[DD-RSH-CAM] CuZn2P2O8 in P-1, neutral O vacancy (site 3 of 4), 26-atom cell (remark: doubtful): calculated largest eigenvalue gap in the neighborhood of the Fermi level = 5.574 eV
[r2SCAN+rVV10] Hf2BiNaO6 in R3: calculated largest eigenvalue gap in the neighborhood of the Fermi level = 3.817 eV, calculated HOMO-LUMO energy gap ΔEHL = 3.817 eV
[hybrid DFT (HSE06)] Ga7P3As4 in R3m, Se dopant on an As site (site 3 of 4), Se doping level: 25%: calculated largest eigenvalue gap in the neighborhood of the Fermi level = 0.475 eV, calculated HOMO-LUMO energy gap ΔEHL = 0.000 eV
[DD-r2SCANH] In7GaSe6S2 in P3m1, Pb substituting for In (site 2 of 7), 1 in 21 (remark: doubtful): calculated largest eigenvalue gap in the neighborhood of the Fermi level = 0.750 eV, calculated HOMO-LUMO energy gap ΔEHL = 0.750 eV
[HSEsol] Ga4SnSb2Se in I-42m, As substituting for Sb, 1 in 10: calculated largest eigenvalue gap in the neighborhood of the Fermi level = 0.852 eV, calculated HOMO-LUMO energy gap ΔEHL = 0.852 eV
[hybrid DFT (HSE06)] In2Al3P2As3 in Cm, Hg substituting for Al (next to 1 As and 3 P), 1 in 15: calculated largest eigenvalue gap in the neighborhood of the Fermi level = 1.898 eV, calculated HOMO-LUMO energy gap ΔEHL = 0.000 eV
[revPBE0] ZnMg5O6 in P-3m1: calculated largest eigenvalue gap in the neighborhood of the Fermi level = 6.161 eV, calculated HOMO-LUMO energy gap ΔEHL = 6.161 eV
[optB86b-vdW] W2S3Se in P1, Te dopant on a S site (site 2 of 3), 1 of 18 replaced: calculated largest eigenvalue gap in the neighborhood of the Fermi level = 1.026 eV, calculated HOMO-LUMO energy gap ΔEHL = 1.026 eV